Simulation summary

InAl₂As₃ [#31]
functional: DFT (LDA)
mean electron mass: 0.06 electron masses

Ga₄SiGeSe₂ [#82]
functional: vdW-DF3-opt1
mean electron mass: 0.04 electron masses

Sn2PtSe6 [R-3], sheet, 1 layer
functional: HSEsol
mean electron mass: 0.57 electron masses

Pb3Hg3SeTe2S3 [Cm]
functional: DFT-r2SCAN
mean electron mass: 0.19 electron masses

Rb₂LiRhBr₆ [#164]
functional: DFT-r2SCAN
mean electron mass: 1.10 electron masses

CsHSe [#160]
functional: HLE17
mean electron mass: 0.48 electron masses

Li2AlGaTeSe3 [P1]
functional: DFT-r2SCAN
mean electron mass: 0.34 electron masses

Sr₅Se₄Te [#87]
functional: r2SCAN+D3(BJ)
remark: doubtful
mean electron mass: 0.38 electron masses

Rb₃K₂CuAs₂ [#166]
functional: optB88-vdW
mean electron mass: 0.19 electron masses

Ba₂Al₃GaO₈ [#143]
functional: SOGGA11
mean electron mass: 0.50 electron masses

Mg3Lu2ScN3O3 [C2/m]
functional: HISS
mean electron mass: 0.30 electron masses

HgZnS₂ [#122]
functional: rMS-RPBEl
mean electron mass: 0.10 electron masses

Zn₂GaNO₂ [#36]
functional: DFT (LDA)
mean electron mass: 0.15 electron masses

Mg2SnGe2O8 [C2/m]
functional: BLYP
mean electron mass: 0.33 electron masses

LaYSc₂Cu₄O₈ [#12]
functional: DFT-r2SCAN
remark: doubtful
mean electron mass: 0.98 electron masses

CsMgTlTe₂ [#12]
functional: DFT-r2SCAN
mean electron mass: 0.62 electron masses

NaMg₂InSe₄ [#121]
functional: DFT-r2SCAN
mean electron mass: 0.24 electron masses

SrCaSCl₂ [#10]
functional: DFT (LDA)
mean electron mass: 0.66 electron masses

AgAu3Al4O8 [Imm2]
functional: DFT-PBEsol
mean electron mass: 0.60 electron masses

Mg₂GeO₄ [#70]
functional: r2SCAN+D3(BJ)-ATM
mean electron mass: 0.35 electron masses

Sn₂PtS₆ [#12]
functional: HSE06+D3
mean electron mass: 0.45 electron masses

SrAlInGe₂O₈ [#143]
functional: DFT-r2SCAN
mean electron mass: 0.44 electron masses

RaCoO₆At [#149]
functional: DFT-PBEsol
mean electron mass: 1.40 electron masses

MnTa₂F₁₂ [#2]
functional: HSEsol
remark: doubtful
mean electron mass: 4.19 electron masses

HgZn4S4Se [Imm2]
functional: mBEEF
mean electron mass: 0.19 electron masses

K₈Au₄P₂BiSb [#44]
functional: DFT-r2SCAN
mean electron mass: 0.37 electron masses

K₂SiF₂Br₂Cl₂ [#69]
functional: DFT-PBEsol
mean electron mass: 0.56 electron masses

Ba₃SrPd₄Te₄ [#5]
functional: DFT-r2SCAN
mean electron mass: 0.19 electron masses

Hf₃PtS₈ [#10], freestanding sheet, 1 layer
functional: rVV10
mean electron mass: 0.58 electron masses

Ca₂AlCrF₁₀ [#2]
functional: PBEsol+U
remark: doubtful
mean electron mass: 6.81 electron masses

Ga₆N₅P [#146]
functional: TASK
mean electron mass: 0.18 electron masses

Mg₄Zn₂Cd₂TeSSe₆ [#8]
functional: WC
mean electron mass: 0.13 electron masses